Computed values

cubic ZnS(110)/cuprite Cu$_2$O(110) interface / r2SCAN+rVV10 with HSE06 band edges (remark: this method missed its lab check) / valence offset (film less substrate): -1.18 eV / conduction offset (film less substrate): 0.27 eV
P-421m BaTe3(001) on Pmc21 InGaN2(100) [wurtzite (11-20)] / r2SCAN+rVV10 with HSE06 band edges / valence offset (film less substrate): 0.18 eV / conduction offset (film less substrate): -0.03 eV
F-43m CdSe(110) on P2/c InNbO4(110) / r2SCAN+rVV10 with HSE06 band edges / valence offset (film less substrate): 1.91 eV / conduction offset (film less substrate): -1.57 eV
Pnma TaVO5(100) on C2/c Ta2O5(100) / r2SCAN+rVV10 with HSE06 band edges / valence offset (film less substrate): -1.36 eV / conduction offset (film less substrate): -2.55 eV
cubic KBr(100)/cubic SrSe(100) interface / r2SCAN+rVV10 with HSE06 band edges / valence offset (film less substrate): -1.96 eV / conduction offset (film less substrate): 0.62 eV
trigonal CaMg$_2$N$_2$(0001)/rhombohedral InSe(0001) interface / r2SCAN+rVV10 with HSE06 band edges / valence offset (film less substrate): 1.09 eV / conduction offset (film less substrate): 3.27 eV
Pm-3m Mg3NF3(100) on P63/mmc InSe(0001) / r2SCAN+rVV10 with HSE06 band edges / valence offset (film less substrate): -0.38 eV / conduction offset (film less substrate): 3.98 eV
Fddd Ag2SeO4(011) on F-43m CdSe(110) / r2SCAN+rVV10 with HSE06 band edges / valence offset (film less substrate): -0.95 eV / conduction offset (film less substrate): -0.30 eV
tetragonal AgAlSe$_2$(110)/tetragonal MgSiAs$_2$(110) interface / r2SCAN+rVV10 with HSE06 band edges (remark: not checked against measurements) / valence offset (film less substrate): -0.64 eV / conduction offset (film less substrate): -0.09 eV
P-4m2 AlGaAs2(112) [zincblende (110)] on I-42d ZnSiAs2(110), fit 3 / r2SCAN+rVV10 with HSE06 band edges (remark: not checked against measurements) / valence offset (film less substrate): -0.11 eV / conduction offset (film less substrate): -0.05 eV
R-3m Ba3V2O8(0001) on Fm-3m CaF2(111) / r2SCAN+rVV10 with HSE06 band edges / valence offset (film less substrate): 2.65 eV / conduction offset (film less substrate): -1.50 eV
tetragonal InGaP$_2$(112) [zincblende (110)]/orthorhombic Ca$_2$SnO$_4$(010) interface / r2SCAN+rVV10 with HSE06 band edges / valence offset (film less substrate): 2.21 eV / conduction offset (film less substrate): -0.48 eV
tetragonal AgYTe$_2$(001)/eulytite-type Bi$_4$Ge$_3$O$_{12}$(100) interface / r2SCAN+rVV10 with HSE06 band edges / valence offset (film less substrate): 2.72 eV
trigonal CaMg$_2$Sb$_2$(0001)/orthorhombic SrCaSn(100) interface / r2SCAN+rVV10 with HSE06 band edges / valence offset (film less substrate): -0.70 eV / conduction offset (film less substrate): -0.15 eV
orthorhombic MoO$_3$(100)/cubic AlAs(110) interface / r2SCAN+rVV10 with HSE06 band edges / valence offset (film less substrate): -2.83 eV / conduction offset (film less substrate): -1.61 eV
tetragonal Cs$_2$HgO$_2$(101)/monoclinic Bi$_2$In$_4$S$_9$(100) interface / r2SCAN+rVV10 with HSE06 band edges / valence offset (film less substrate): 1.48 eV / conduction offset (film less substrate): 2.58 eV
chalcopyrite CuInTe$_2$(110)/chalcopyrite AgAlTe$_2$(110) interface, coincidence cell 3 / r2SCAN+rVV10 (remark: this method missed its lab check) / valence offset (film less substrate): 0.55 eV / conduction offset (film less substrate): -0.74 eV
P-4m2 AlInP2(100) [zincblende (110)] on P63/mmc InGaO3(11-20) / r2SCAN+rVV10 with HSE06 band edges / valence offset (film less substrate): 2.74 eV / conduction offset (film less substrate): 1.63 eV
F-43m CuI(100) on I-42d CdSnP2(100), fit 3 / r2SCAN+rVV10 with dielectric-dependent hybrid r2SCAN band edges (remark: not checked against measurements) / valence offset (film less substrate): -0.50 eV / conduction offset (film less substrate): 1.15 eV
trigonal MgCl$_2$(0001)/tetragonal SnO$_2$(100) interface / r2SCAN+rVV10 with HSE06 band edges / valence offset (film less substrate): 0.03 eV / conduction offset (film less substrate): 4.18 eV
R3m MoS2(0001) on P63mc CdBr2(0001) [4H polytype] / r2SCAN+rVV10 with HSE06 band edges / valence offset (film less substrate): 2.37 eV / conduction offset (film less substrate): -0.11 eV
F-43m InSb(110) on Fm-3m CeO2(110) / r2SCAN+rVV10 with HSE06 band edges / valence offset (film less substrate): 2.01 eV / conduction offset (film less substrate): -1.38 eV
zinc-blende ZnTe(110)/monoclinic Al$_2$O$_3$(100) interface / r2SCAN+rVV10 with HSE06 band edges / valence offset (film less substrate): 2.45 eV / conduction offset (film less substrate): -2.15 eV
Pm-3m KHgF3(100) on I4/mmm Sr3Ti2O7(001) / r2SCAN+rVV10 with HSE06 band edges / valence offset (film less substrate): -0.82 eV / conduction offset (film less substrate): -2.10 eV
Pn-3m Cu2O(110) on R-3m KPrS2(10-14) / r2SCAN+rVV10 with HSE06 band edges (remark: 4f levels left out) / valence offset (film less substrate): 0.82 eV / conduction offset (film less substrate): -0.30 eV
tetragonal CuAlSe$_2$(110)/cubic ScNiBi(110) interface / r2SCAN+rVV10 with HSE06 band edges / valence offset (film less substrate): -1.26 eV / conduction offset (film less substrate): 0.84 eV
orthorhombic BaTiO$_3$(100)/orthorhombic InGaN$_2$(100) [wurtzite (11-20)] interface / r2SCAN+rVV10 with HSE06 band edges / valence offset (film less substrate): -1.40 eV / conduction offset (film less substrate): 0.52 eV
wurtz-stannite AgCd$_2$GaS$_4$(100)/rock-salt CdO(100) interface / r2SCAN+rVV10 with HSE06 band edges / valence offset (film less substrate): 0.36 eV / conduction offset (film less substrate): 1.71 eV
cubic CuBr(110)/tetragonal InGaP$_2$(100) [zincblende (110)] interface, coincidence cell 3 / HSE06 (remark: this method missed its lab check) / valence offset (film less substrate): 0.45 eV / conduction offset (film less substrate): 0.83 eV
antiperovskite Sr$_3$BiN(100)/monoclinic TaON(100) interface / r2SCAN+rVV10 with HSE06 band edges / valence offset (film less substrate): 1.87 eV / conduction offset (film less substrate): -0.48 eV
cubic Li$_2$Te(110)/ferroelectric orthorhombic HfO$_2$(110) interface / r2SCAN+rVV10 with HSE06 band edges / valence offset (film less substrate): 3.07 eV / conduction offset (film less substrate): -0.05 eV
monoclinic Cu$_2$SiSe$_3$(010)/rhombohedral RbLaO$_2$(10-14) interface / r2SCAN+rVV10 with HSE06 band edges / valence offset (film less substrate): 1.51 eV / conduction offset (film less substrate): -1.82 eV